gaseous MoO2F, name: fluorodioxomolybdenum by binary-encounter-Bethe (BEB) theory on Hartree-Fock orbitals with an ωB97M-V threshold (remark: not checked against measurements; Hartree-Fock's electronic state may differ from DFT's) => peak value of the total electron ionisation cross-section Q_ion 7.11 Å², peak position of the electron-impact ionization cross section 104 eV
gaseous MoBr, name: molybdenum monobromide by binary-encounter-Bethe (BEB) theory on Hartree-Fock orbitals with an ωB97M-V threshold (remark: not checked against measurements; its ionization threshold is unsure; Hartree-Fock's electronic state may differ from DFT's) => peak value of the total electron ionisation cross-section Q_ion 10.3 Å², peak position of the electron-impact ionization cross section 60 eV
gaseous SiH3(iBu), name: isobutylsilane by binary-encounter-Bethe (BEB) theory on Hartree-Fock orbitals with an ωB97M-V threshold (remark: not checked against measurements) => peak value of the total electron ionisation cross-section Q_ion 14.8 Å², peak position of the electron-impact ionization cross section 72 eV
gaseous SrH, name: strontium monohydride by binary-encounter-Bethe (BEB) theory on Hartree-Fock orbitals with an ωB97M-V threshold (remark: not checked against measurements) => peak value of the total electron ionisation cross-section Q_ion 7.83 Å², peak position of the electron-impact ionization cross section 28 eV